Computed values

HSE06 on r2SCAN geometries predicts that a Zn atom (bonded to 4 O and 1 H; to 4 O without the defect; 1.69 Å from the defect) at interstitial H (charge -1; as H on metal; nearest metals Zn at 1.6 Å, Zn at 1.7 Å, Ga at 2.7 Å, In at 2.9 Å and In at 3.3 Å) in amorphous InGaZnO4 (cooled at 3 K/ps) (remark: such values missed their lab check; a learned potential made the glass; usually not the lowest form at this charge) has a ⁶⁷Zn quadrupolar coupling constant C_Q of 20.1 MHz. B2GP-PLYP-D3(BJ)//ωB97X-D3(BJ) gives the gas-phase dissociation SiF(NMe2)2 → Si(NMe2)2 + F (remark: not checked against measurements) a bond cleavage energy at 0 K of 4.67 eV. rev-vdW-DF2 predicts that CH₂N* on Al/Sc-terminated Al₃Sc(111) (remark: this method missed its lab check) has a formation energy relative to CH₄(g), NH₃(g) and H₂(g) of 0.79 eV. r2SCAN predicts that an O atom (bonded to 3 In; to 3 In and 1 Ga without the defect; 2.26 Å from the defect) at an O vacancy holding one H (charge -1; as H on metal; the missing O was bonded to 3 In and 1 Ga; nearest metals Ga at 1.7 Å, In at 1.8 Å, In at 2.5 Å, Ga at 3.6 Å and Ga at 3.7 Å) in amorphous In-Ga oxide (In:Ga = 1:1) (remark: such values missed their lab check; a learned potential made the glass; metals trap two of the electrons, and in HSE06 such forms are almost never as stable as charge +1) has a nuclear quadrupole coupling constant C_Q of ¹⁷O of 3.96 MHz and an asymmetry parameter η of the electric field gradient tensor of 0.15.